Relaxed structures from a DFT study of an O vacancy near the interface of orthorhombic HfO2(100) on amorphous Al2O3

They can include metastable forms and reference structures, such as a clean host or a free molecule. Learned potentials proposed many of the starting structures, and made any amorphous part.

A periodic cell (Al54Hf50O180, charge +2), relaxed in r2SCAN:
284
Lattice="11.2608 0 0 0.0512 11.2991 0 0 0 24.4026" pbc="T T T"
O 2.317 5.813 0.007
O 6.196 1.463 0.087
O 1.322 3.387 0.124
O 4.727 4.626 0.136
O 3.744 8.029 0.131
O 4.461 10.687 0.107
O 10.055 10.017 0.312
O 6.733 8.716 0.415
O 8.981 2.197 0.531
O 10.832 6.439 0.52
O 1.811 10.937 0.55
Hf 6.414 10.851 0.916
Hf 1.869 1.659 1.109
Hf 8.757 4.202 1.116
Hf 4.009 6.303 1.174
Hf 11.062 8.33 1.203
Hf 5.518 2.927 1.43
Hf 0.95 5.049 1.411
Hf 3.258 9.652 1.466
Hf 9.841 0.605 1.552
Hf 7.614 7.388 1.645
O 3.74 1.843 1.777
O 5.957 6.267 1.939
O 10.521 3.97 2.032
O 1.554 8.491 2.027
O 8.153 10.858 1.981
O 0.428 1.151 2.494
O 7.266 3.403 2.487
O 2.701 5.631 2.528
O 9.445 7.965 2.459
O 5.08 10.149 2.498
O 6.004 1.236 2.708
O 1.574 3.411 2.743
O 8.35 5.663 2.684
O 3.827 7.939 2.755
O 10.585 10.227 2.804
O 4.837 4.05 3.077
O 0.34 6.361 3.073
O 2.656 10.854 3.116
O 9.35 1.722 3.224
O 7.119 8.553 3.264
Hf 4.325 0.616 3.729
Hf 11.082 2.876 3.772
Hf 6.554 5.123 3.756
Hf 2.072 7.405 3.804
Hf 8.836 9.689 3.776
Hf 7.51 1.829 4.081
Hf 3.04 4.063 4.096
Hf 9.834 6.352 4.102
Hf 5.287 8.636 4.113
Hf 0.822 10.875 4.096
O 3.151 2.011 4.584
O 9.94 4.323 4.632
O 5.388 6.544 4.586
O 0.915 8.829 4.629
O 7.671 11.085 4.647
O 0.126 1.298 5.116
O 6.874 3.575 5.096
O 2.38 5.806 5.099
O 9.172 8.099 5.109
O 4.647 10.377 5.131
O 8.03 5.834 5.302
O 5.762 1.306 5.358
O 1.288 3.536 5.37
O 3.528 8.087 5.366
O 10.295 10.352 5.383
O 8.762 2.046 5.824
O 4.293 4.27 5.798
O 11.068 6.558 5.798
O 2.061 11.054 5.831
O 6.522 8.815 5.854
Hf 1.924 1.792 6.396
Hf 8.68 4.097 6.379
Hf 4.197 6.335 6.376
Hf 10.944 8.62 6.399
Hf 6.459 10.873 6.407
Hf 9.914 0.638 6.722
Hf 5.448 2.872 6.732
Hf 0.946 5.121 6.72
Hf 7.72 7.404 6.709
Hf 3.237 9.662 6.753
O 6.036 6.216 7.203
O 3.747 1.704 7.278
O 10.505 3.961 7.269
O 1.513 8.541 7.273
O 8.268 10.77 7.296
O 0.452 1.122 7.712
O 7.226 3.412 7.718
O 2.732 5.645 7.676
O 9.502 7.926 7.751
O 5.033 10.17 7.801
O 8.408 5.655 7.939
O 6.108 1.149 8.013
O 1.59 3.384 8.021
O 3.883 7.918 7.968
O 10.605 10.171 7.987
O 0.383 6.25 8.439
O 9.358 1.75 8.475
O 4.876 3.965 8.466
O 7.154 8.463 8.46
O 2.68 10.759 8.495
Hf 4.365 0.581 9.045
Hf 11.054 2.859 9.027
Hf 6.593 5.139 8.983
Hf 2.115 7.358 8.984
Hf 8.816 9.68 9.064
Hf 9.84 6.367 9.338
Hf 0.815 10.779 9.29
Hf 7.562 1.839 9.415
Hf 3.08 3.996 9.355
Hf 5.362 8.55 9.394
O 5.339 6.5 9.795
O 3.158 1.954 9.908
O 0.922 8.762 9.891
O 10.001 4.335 9.968
O 7.671 11.114 9.954
O 2.424 5.727 10.215
O 0.171 1.208 10.278
O 6.959 3.584 10.329
O 9.257 8.097 10.395
O 8.014 5.866 10.505
O 4.707 10.315 10.49
O 3.502 8.038 10.626
O 10.26 10.394 10.596
O 5.699 1.339 10.696
O 1.284 3.474 10.698
O 6.722 8.863 11.005
O 8.821 2.021 11.158
O 4.322 4.229 11.194
O 11.058 6.584 11.171
O 2.068 10.886 11.175
Hf 1.849 1.565 11.503
Hf 8.578 4.151 11.63
Hf 4.08 6.264 11.595
Hf 11.013 8.718 11.623
Hf 6.479 10.83 11.698
Hf 0.786 5.034 11.895
Hf 7.843 7.396 11.933
Hf 3.372 9.522 12.083
Hf 9.95 0.612 12.151
Hf 5.315 2.754 12.191
O 5.884 6.784 12.316
O 10.39 4.082 12.635
O 3.399 1.957 12.712
O 2.37 5.878 12.716
O 8.385 10.626 12.66
O 1.489 8.5 12.753
O 0.378 1.62 12.913
O 7.078 3.411 12.949
O 8.313 5.695 13.063
O 9.649 8.061 13.098
O 11.047 10.31 13.089
O 6.131 0.954 13.21
O 5.189 9.799 13.152
O 3.802 7.691 13.383
O 7.364 8.218 13.821
O 9.359 1.94 13.914
Al 10.902 2.948 13.934
O 1.358 3.834 13.896
Al 5.604 7.755 13.861
O 2.853 10.419 13.871
Al 2.11 7.131 14.011
Al 8.649 9.483 14.048
Al 2.895 2.877 14.147
O 4.423 3.772 14.089
Al 1.185 9.888 14.163
Al 7.848 2.713 14.359
O 0.332 6.327 14.414
Al 7.66 5.729 14.698
Al 10.169 7.333 14.695
Al 6.378 0.364 14.841
O 5.914 6.068 14.773
Al 4.2 9.927 14.972
Al 4.487 5.124 15.182
O 7.779 10.554 15.234
O 2.772 5.771 15.35
O 1.579 8.387 15.254
O 8.024 4.138 15.408
Al 0.973 4.925 15.379
O 5.239 8.495 15.447
O 10.006 9.024 15.38
O 2.421 2.089 15.542
O 6.911 1.857 15.55
O 10.748 3.859 15.57
O 0.788 10.953 15.612
O 8.922 6.56 15.7
O 5.063 11.269 15.809
Al 1.733 0.881 16.485
O 3.213 9.913 16.498
Al 9.313 4.011 16.627
Al 10.989 9.937 16.558
O 4.476 4.84 16.943
Al 6.113 8.103 16.934
Al 2.213 8.59 16.911
Al 8.205 10.284 16.923
Al 7.273 1.994 17.246
O 1.163 5.195 17.202
O 9.026 2.355 17.258
O 7.855 8.603 17.27
Al 2.929 5.614 17.431
O 6.646 6.439 17.398
O 9.805 10.899 17.425
Al 4.354 10.906 17.486
Al 8.539 6.865 17.569
O 0.549 1.432 17.706
O 3.085 7.336 17.744
O 7.278 0.282 17.772
O 0.719 9.116 17.775
O 2.859 0.652 17.861
O 5.33 9.319 17.887
Al 5.932 4.884 17.956
O 8.87 5.07 17.982
Al 10.143 1.261 18.089
O 6.419 3.196 18.114
O 10.271 7.098 18.253
Al 0.225 5.808 18.581
O 5.048 0.08 19.089
Al 1.707 1.099 19.159
O 3.106 5.311 19.268
Al 0.054 8.298 19.264
O 1.206 6.956 19.489
Al 6.992 11.28 19.491
Al 4.994 9.217 19.583
O 10.151 2.024 19.729
O 10.767 4.688 19.73
O 5.831 4.966 19.743
Al 3.049 7.216 19.71
O 1.66 2.831 19.765
O 7.843 6.813 19.831
O 3.204 9.169 19.777
Al 8.957 5.116 19.923
O 4.93 7.465 19.924
O 0.61 11.147 19.902
O 8.72 0.086 20.13
O 9.801 8.896 20.08
O 4.437 2.768 20.197
Al 6.264 3.284 20.23
Al 3.063 3.847 20.21
O 6.774 1.537 20.314
O 8.107 3.634 20.306
Al 0.045 3.164 20.374
O 6.494 9.829 20.37
Al 4.5 1.029 20.458
Al 6.203 6.463 20.507
O 2.796 0.558 20.557
Al 8.566 1.895 20.625
Al 10.306 10.571 20.576
Al 2.098 10.201 20.72
O 0.838 8.929 20.932
Al 8.902 7.691 21.083
O 9.277 5.98 21.527
O 2.981 7.14 21.83
O 2.575 4.24 21.939
O 5.066 0.222 21.982
O 0.165 2.795 22.11
O 6.148 3.306 22.14
Al 6.375 10.132 22.114
O 7.808 8.648 22.172
O 6.163 6.207 22.348
O 10.412 10.632 22.338
O 8.712 1.992 22.403
O 0.479 6.267 22.447
Al 0.432 8.037 22.364
O 2.833 10.003 22.409
O 5.38 8.728 22.567
Al 2.142 5.825 22.657
O 9.96 8.026 22.76
Al 3.675 8.462 22.801
Al 1.772 2.937 22.868
Al 3.665 0.112 23.083
Al 5.944 4.667 23.223
Al 9.996 6.06 23.199
Al 9.069 9.699 23.165
Al 7.204 2.325 23.293
Al 6.777 7.683 23.281
O 2.72 1.567 23.384
Al 10.125 2.503 23.42
O 7.529 10.742 23.395
O 9.828 4.306 23.749
O 0.872 8.874 23.832
Al 0.359 10.656 23.801
O 11.117 1.106 24.228
O 8.117 6.565 24.223
O 7.069 3.845 24.341

A periodic cell (Al54Hf50O180), relaxed in r2SCAN:
284
Lattice="11.2608 0 0 0.0512 11.2991 0 0 0 24.4026" pbc="T T T"
O 6.229 1.507 0.101
O 8.573 6.184 0.147
O 3.589 8.151 0.105
O 4.483 10.724 0.107
O 1.39 3.401 0.153
O 4.697 4.461 0.23
O 10.045 10.045 0.329
O 6.915 8.852 0.403
O 8.99 2.192 0.506
O 11.086 6.473 0.514
O 1.819 10.95 0.548
Hf 6.437 10.895 0.924
Hf 4.166 6.369 0.991
Hf 1.912 1.664 1.126
Hf 8.816 4.274 1.123
Hf 11.075 8.342 1.208
Hf 5.554 2.957 1.447
Hf 1.077 5.073 1.402
Hf 9.852 0.632 1.546
Hf 7.526 7.274 1.51
Hf 3.268 9.692 1.479
O 3.775 1.796 1.818
O 8.174 10.907 1.999
O 10.592 4.041 2.065
O 5.935 6.174 2.092
O 1.555 8.551 2.06
O 9.431 7.936 2.382
O 0.444 1.155 2.484
O 7.316 3.404 2.52
O 2.811 5.635 2.491
O 5.106 10.171 2.495
O 6.051 1.217 2.723
O 3.878 7.964 2.712
O 1.638 3.39 2.752
O 8.344 5.661 2.775
O 10.59 10.221 2.812
O 0.401 6.365 3.111
O 2.67 10.877 3.144
O 9.389 1.749 3.229
O 4.896 3.945 3.187
O 7.128 8.489 3.211
Hf 4.354 0.635 3.722
Hf 8.818 9.641 3.707
Hf 11.12 2.893 3.755
Hf 6.582 5.11 3.804
Hf 2.136 7.396 3.757
Hf 7.542 1.827 4.065
Hf 3.083 4.077 4.081
Hf 9.856 6.339 4.061
Hf 5.323 8.627 4.088
Hf 0.829 10.856 4.09
O 3.177 2.012 4.616
O 5.418 6.552 4.641
O 0.96 8.812 4.642
O 7.701 11.059 4.641
O 9.968 4.312 4.657
O 0.156 1.292 5.112
O 6.913 3.545 5.145
O 2.415 5.812 5.1
O 9.201 8.079 5.076
O 4.678 10.368 5.126
O 5.788 1.297 5.362
O 1.307 3.541 5.371
O 8.059 5.815 5.35
O 3.554 8.089 5.356
O 10.324 10.335 5.389
O 8.793 2.025 5.837
O 4.316 4.273 5.834
O 11.075 6.543 5.817
O 6.567 8.812 5.845
O 2.078 11.047 5.844
Hf 1.948 1.791 6.378
Hf 8.709 4.078 6.384
Hf 4.217 6.336 6.374
Hf 10.973 8.598 6.37
Hf 6.488 10.861 6.383
Hf 9.946 0.616 6.705
Hf 5.475 2.863 6.727
Hf 0.966 5.12 6.705
Hf 7.742 7.391 6.699
Hf 3.259 9.655 6.73
O 6.055 6.216 7.231
O 3.768 1.692 7.288
O 10.532 3.954 7.288
O 1.534 8.53 7.28
O 8.29 10.762 7.3
O 0.472 1.112 7.716
O 7.247 3.399 7.743
O 2.742 5.64 7.684
O 9.513 7.92 7.743
O 5.052 10.16 7.794
O 6.131 1.136 8.011
O 1.614 3.369 8.02
O 8.426 5.64 7.961
O 3.901 7.91 7.969
O 10.628 10.153 7.988
O 9.379 1.737 8.484
O 4.897 3.951 8.483
O 0.396 6.242 8.452
O 7.169 8.456 8.468
O 2.7 10.742 8.501
Hf 4.38 0.571 9.026
Hf 11.072 2.846 9.019
Hf 6.606 5.13 8.986
Hf 2.127 7.35 8.977
Hf 8.835 9.669 9.046
Hf 3.093 3.989 9.344
Hf 9.852 6.357 9.332
Hf 0.832 10.765 9.279
Hf 7.577 1.832 9.404
Hf 5.374 8.539 9.384
O 5.347 6.491 9.808
O 3.177 1.944 9.912
O 0.931 8.749 9.897
O 10.02 4.323 9.981
O 7.684 11.1 9.954
O 2.436 5.715 10.216
O 0.184 1.188 10.281
O 6.966 3.569 10.343
O 9.261 8.083 10.392
O 8.022 5.851 10.516
O 4.719 10.302 10.491
O 3.507 8.029 10.63
O 10.266 10.381 10.592
O 5.711 1.328 10.683
O 1.296 3.459 10.694
O 6.722 8.845 11.015
O 8.832 2.01 11.162
O 4.327 4.22 11.207
O 11.06 6.573 11.181
O 2.084 10.871 11.179
Hf 1.867 1.55 11.492
Hf 8.587 4.139 11.63
Hf 4.08 6.254 11.597
Hf 11.013 8.704 11.617
Hf 6.489 10.815 11.68
Hf 0.787 5.017 11.886
Hf 7.842 7.38 11.935
Hf 9.967 0.6 12.139
Hf 3.38 9.509 12.085
Hf 5.325 2.735 12.179
O 5.882 6.766 12.328
O 10.394 4.069 12.644
O 3.404 1.948 12.716
O 2.359 5.878 12.71
O 8.389 10.623 12.663
O 1.487 8.488 12.757
O 0.397 1.61 12.907
O 7.086 3.386 12.952
O 8.309 5.677 13.076
O 9.639 8.049 13.09
O 11.051 10.298 13.08
O 6.104 0.929 13.184
O 5.19 9.781 13.165
O 3.8 7.677 13.389
O 7.356 8.208 13.818
O 9.385 1.917 13.908
Al 10.92 2.932 13.936
O 1.358 3.84 13.886
Al 5.601 7.745 13.869
O 2.847 10.404 13.873
Al 2.099 7.124 14.013
Al 8.637 9.47 14.045
Al 2.884 2.866 14.146
O 4.409 3.762 14.105
Al 1.179 9.874 14.16
Al 7.88 2.695 14.349
O 0.31 6.323 14.421
Al 7.657 5.697 14.715
Al 10.138 7.316 14.695
Al 6.359 0.333 14.812
O 5.909 6.045 14.783
Al 4.184 9.913 14.983
Al 4.46 5.126 15.18
O 7.745 10.517 15.229
O 2.747 5.782 15.337
O 1.567 8.383 15.259
O 8.057 4.107 15.412
Al 0.96 4.925 15.381
O 9.989 9.01 15.364
O 6.938 1.812 15.5
O 2.349 2.081 15.524
O 5.22 8.475 15.461
O 10.76 3.828 15.578
O 0.759 10.939 15.6
O 8.892 6.561 15.706
O 5.041 11.273 15.794
Al 1.668 0.881 16.485
O 3.192 9.921 16.503
Al 10.952 9.931 16.55
Al 9.331 3.953 16.657
O 4.423 4.846 16.937
Al 2.179 8.609 16.921
Al 8.155 10.257 16.926
Al 6.074 8.088 16.966
Al 7.274 1.965 17.197
O 1.141 5.217 17.203
O 9.022 2.3 17.287
O 7.813 8.58 17.283
Al 2.902 5.641 17.448
O 6.62 6.412 17.407
O 9.754 10.856 17.415
Al 4.327 10.932 17.481
Al 8.514 6.846 17.605
O 7.22 0.266 17.745
O 0.472 1.384 17.714
O 3.07 7.363 17.74
O 2.82 0.676 17.842
O 0.689 9.142 17.784
Al 5.903 4.831 17.913
O 5.309 9.35 17.889
O 6.396 3.178 17.971
O 8.933 5.056 17.981
Al 10.074 1.181 18.211
O 10.251 7.139 18.232
Al 0.191 5.842 18.574
O 5.018 0.117 19.091
Al 1.653 1.131 19.137
O 3.084 5.348 19.272
Al 11.251 8.316 19.276
Al 6.914 0.044 19.479
O 1.181 6.999 19.464
Al 4.985 9.257 19.596
O 1.656 2.879 19.701
O 5.793 4.934 19.677
Al 3.029 7.256 19.723
O 10.16 2.133 19.754
O 10.778 4.761 19.79
O 7.887 6.786 19.779
O 3.187 9.21 19.805
O 4.935 7.494 19.859
O 0.536 11.177 19.906
O 8.777 0.179 19.965
Al 8.964 5.146 19.972
O 9.722 8.871 20.149
Al 3.054 3.877 20.201
O 6.783 1.584 20.331
O 4.426 2.792 20.252
O 8.066 3.687 20.303
Al 0.077 3.226 20.4
Al 6.235 3.336 20.391
Al 6.208 6.45 20.381
O 6.512 9.879 20.361
O 2.734 0.598 20.514
Al 4.437 1.048 20.459
Al 8.571 1.972 20.615
Al 10.252 10.553 20.607
Al 2.035 10.248 20.709
O 0.773 8.964 20.928
Al 8.795 7.668 21.198
O 9.228 5.968 21.607
O 2.934 7.194 21.763
O 2.543 4.278 21.906
O 5.016 0.237 21.952
O 0.227 2.775 22.105
O 6.222 6.194 22.132
Al 6.343 10.142 22.116
O 6.158 3.412 22.23
O 7.639 8.574 22.26
O 8.723 2.049 22.384
O 0.449 6.309 22.415
Al 0.315 8.07 22.36
O 2.715 10.112 22.407
O 10.309 10.614 22.357
O 5.19 8.837 22.509
Al 2.118 5.873 22.611
O 9.862 8.028 22.837
Al 3.494 8.544 22.786
Al 1.81 2.973 22.892
Al 3.66 0.14 23.104
Al 8.95 9.665 23.248
Al 7.246 2.416 23.345
Al 5.966 4.851 23.335
Al 10.015 6 23.286
Al 6.311 7.648 23.302
O 7.5 10.818 23.329
O 2.759 1.608 23.397
Al 10.16 2.483 23.413
O 9.995 4.24 23.774
O 0.841 8.902 23.794
Al 0.33 10.665 23.79
O 11.144 1.111 24.209
O 2.425 5.814 24.33
O 7.107 3.915 24.392

A periodic cell (Al54Hf50O180), relaxed in r2SCAN:
284
Lattice="11.2608 0 0 0.0512 11.2991 0 0 0 24.4026" pbc="T T T"
O 6.241 1.507 0.141
O 1.421 3.423 0.145
O 8.568 6.153 0.15
O 3.561 8.163 0.099
O 4.531 10.711 0.091
O 4.739 4.533 0.171
O 8.962 2.173 0.449
O 7.515 9.05 0.41
O 10.081 10.105 0.388
O 11.085 6.49 0.525
O 1.855 10.973 0.526
Hf 6.491 10.925 0.932
Hf 4.164 6.404 1.004
Hf 1.925 1.683 1.11
Hf 8.82 4.275 1.114
Hf 11.086 8.367 1.215
Hf 5.563 2.981 1.445
Hf 1.084 5.094 1.391
Hf 7.543 7.298 1.463
Hf 3.285 9.719 1.468
Hf 9.885 0.67 1.561
O 3.786 1.826 1.801
O 10.604 4.04 2.041
O 5.947 6.186 2.067
O 1.564 8.582 2.065
O 8.186 11.045 2.067
O 9.476 7.946 2.423
O 0.478 1.178 2.491
O 7.325 3.422 2.495
O 2.835 5.672 2.471
O 5.144 10.187 2.469
O 6.04 1.261 2.738
O 3.892 7.991 2.704
O 1.655 3.43 2.75
O 8.356 5.688 2.755
O 10.593 10.267 2.84
O 0.426 6.366 3.117
O 2.693 10.89 3.139
O 9.42 1.819 3.227
O 4.904 3.978 3.166
O 7.136 8.518 3.172
Hf 4.362 0.655 3.729
Hf 8.831 9.661 3.709
Hf 11.144 2.929 3.758
Hf 6.601 5.137 3.786
Hf 2.145 7.422 3.756
Hf 7.566 1.831 4.051
Hf 3.1 4.101 4.077
Hf 9.865 6.377 4.05
Hf 5.344 8.643 4.08
Hf 0.848 10.881 4.095
O 3.195 2.038 4.612
O 5.433 6.573 4.628
O 0.973 8.834 4.644
O 9.989 4.345 4.651
O 7.72 11.076 4.658
O 0.173 1.318 5.112
O 6.932 3.558 5.117
O 2.432 5.833 5.089
O 9.204 8.108 5.086
O 4.695 10.383 5.114
O 8.071 5.838 5.337
O 5.803 1.311 5.368
O 1.329 3.564 5.373
O 3.568 8.108 5.35
O 10.344 10.356 5.399
O 8.807 2.042 5.831
O 4.337 4.294 5.825
O 11.088 6.571 5.812
O 6.581 8.827 5.834
O 2.1 11.072 5.841
Hf 1.958 1.813 6.382
Hf 8.72 4.096 6.369
Hf 4.229 6.354 6.367
Hf 10.983 8.619 6.375
Hf 6.5 10.877 6.387
Hf 9.956 0.636 6.706
Hf 5.488 2.878 6.718
Hf 0.97 5.142 6.699
Hf 7.756 7.406 6.697
Hf 3.27 9.669 6.728
O 6.066 6.232 7.223
O 3.778 1.714 7.289
O 10.541 3.968 7.283
O 1.546 8.551 7.281
O 8.301 10.781 7.306
O 0.483 1.127 7.713
O 7.256 3.415 7.725
O 2.749 5.658 7.67
O 9.524 7.934 7.746
O 5.059 10.174 7.789
O 6.139 1.15 8.014
O 1.623 3.385 8.021
O 8.437 5.654 7.953
O 3.911 7.923 7.965
O 10.636 10.168 7.991
O 0.405 6.256 8.449
O 9.388 1.753 8.484
O 4.905 3.966 8.478
O 7.175 8.472 8.462
O 2.709 10.757 8.499
Hf 4.389 0.583 9.027
Hf 11.082 2.86 9.017
Hf 6.616 5.141 8.978
Hf 2.138 7.359 8.973
Hf 8.845 9.681 9.046
Hf 3.105 3.994 9.342
Hf 9.86 6.366 9.331
Hf 0.843 10.773 9.278
Hf 7.586 1.838 9.401
Hf 5.382 8.547 9.382
O 5.357 6.5 9.805
O 3.183 1.953 9.916
O 0.939 8.757 9.895
O 10.029 4.332 9.984
O 7.687 11.107 9.955
O 2.451 5.721 10.206
O 0.191 1.198 10.275
O 6.983 3.577 10.327
O 9.265 8.09 10.388
O 8.03 5.856 10.511
O 4.724 10.31 10.487
O 3.513 8.035 10.627
O 10.272 10.388 10.589
O 5.714 1.338 10.689
O 1.302 3.467 10.696
O 6.722 8.848 11.014
O 8.835 2.014 11.164
O 4.335 4.221 11.211
O 11.067 6.577 11.178
O 2.087 10.877 11.178
Hf 1.866 1.556 11.492
Hf 8.587 4.14 11.626
Hf 4.082 6.257 11.593
Hf 11.017 8.707 11.612
Hf 6.49 10.82 11.68
Hf 0.781 5.016 11.894
Hf 7.842 7.381 11.93
Hf 9.966 0.6 12.139
Hf 3.382 9.513 12.084
Hf 5.316 2.733 12.193
O 5.884 6.761 12.326
O 10.39 4.064 12.648
O 3.4 1.942 12.727
O 2.362 5.874 12.706
O 8.391 10.622 12.656
O 1.489 8.484 12.754
O 0.396 1.609 12.906
O 7.084 3.388 12.954
O 8.309 5.675 13.073
O 9.636 8.046 13.076
O 11.052 10.294 13.075
O 6.107 0.931 13.188
O 5.187 9.787 13.162
O 3.802 7.674 13.387
O 7.353 8.208 13.809
O 9.381 1.908 13.909
Al 10.916 2.924 13.94
O 1.354 3.838 13.885
Al 5.604 7.734 13.87
O 2.843 10.397 13.873
Al 2.099 7.12 14.009
Al 8.634 9.467 14.036
O 4.402 3.747 14.117
Al 2.873 2.857 14.158
Al 1.176 9.868 14.159
Al 7.875 2.684 14.349
O 0.304 6.312 14.408
Al 7.657 5.674 14.711
Al 10.132 7.307 14.677
Al 6.349 0.331 14.815
O 5.909 6.032 14.782
Al 4.179 9.904 14.982
Al 4.455 5.119 15.182
O 7.735 10.511 15.214
O 2.744 5.778 15.337
O 1.56 8.373 15.257
O 9.983 8.998 15.35
O 8.065 4.091 15.419
Al 0.951 4.919 15.38
O 6.926 1.812 15.504
O 2.316 2.084 15.535
O 5.218 8.466 15.459
O 10.759 3.811 15.585
O 0.749 10.928 15.595
O 8.886 6.556 15.691
O 5.027 11.27 15.792
Al 1.631 0.879 16.493
O 3.186 9.908 16.499
Al 10.942 9.917 16.543
Al 9.335 3.915 16.676
O 4.416 4.84 16.939
Al 2.168 8.603 16.921
Al 8.143 10.238 16.907
Al 6.062 8.075 16.968
Al 7.263 1.953 17.203
O 1.127 5.228 17.199
O 9.009 2.272 17.32
O 7.801 8.563 17.269
Al 2.893 5.643 17.444
O 6.618 6.397 17.411
O 9.736 10.824 17.396
Al 4.307 10.929 17.478
Al 8.516 6.833 17.567
O 7.198 0.243 17.718
O 0.428 1.348 17.728
O 3.069 7.363 17.739
O 2.79 0.664 17.841
O 0.679 9.137 17.784
Al 5.892 4.824 17.92
O 5.298 9.34 17.888
O 6.387 3.166 17.994
O 8.944 5.054 17.975
O 10.229 7.152 18.235
Al 10.033 1.116 18.275
Al 0.172 5.853 18.568
O 5.006 0.123 19.076
Al 1.615 1.125 19.136
O 3.075 5.352 19.266
Al 11.235 8.323 19.285
Al 6.908 0.031 19.45
O 1.17 7.007 19.456
Al 4.976 9.243 19.593
O 1.656 2.886 19.682
O 5.769 4.912 19.687
Al 3.014 7.254 19.726
O 10.175 2.162 19.761
O 10.774 4.787 19.803
O 7.854 6.766 19.823
O 3.178 9.209 19.81
O 8.826 0.191 19.88
O 4.928 7.484 19.873
O 0.503 11.165 19.924
Al 8.957 5.158 19.985
O 4.42 2.777 20.238
Al 3.057 3.878 20.188
O 9.708 8.857 20.183
O 6.823 1.564 20.289
Al 6.241 3.29 20.344
O 8.06 3.697 20.295
O 6.507 9.879 20.346
Al 4.393 1.034 20.441
Al 0.088 3.251 20.397
Al 6.18 6.421 20.401
O 2.698 0.596 20.505
Al 8.588 1.988 20.594
Al 2.015 10.244 20.712
Al 10.229 10.539 20.66
O 0.759 8.958 20.941
Al 8.773 7.671 21.222
O 9.216 5.972 21.629
O 2.941 7.196 21.754
O 4.982 0.231 21.923
O 2.555 4.3 21.893
O 0.261 2.795 22.099
Al 6.307 10.159 22.092
O 6.193 3.273 22.201
O 6.114 6.113 22.171
O 7.576 8.537 22.246
O 8.784 2.04 22.35
O 0.434 6.346 22.42
Al 0.249 8.108 22.384
O 2.705 10.122 22.406
O 10.267 10.582 22.405
O 5.174 8.836 22.516
Al 2.102 5.894 22.601
Al 3.469 8.554 22.78
Al 1.838 2.992 22.886
O 9.81 8.02 22.913
Al 3.659 0.139 23.112
Al 6.297 7.603 23.242
Al 5.969 4.681 23.251
Al 10.014 6.011 23.299
O 7.448 10.902 23.252
O 2.794 1.631 23.39
Al 7.339 2.32 23.382
Al 10.195 2.495 23.389
Al 8.801 9.601 23.442
O 10.018 4.243 23.774
O 0.828 8.925 23.801
Al 0.297 10.684 23.786
O 11.177 1.149 24.213
O 2.43 5.829 24.319
O 7.125 3.884 24.355
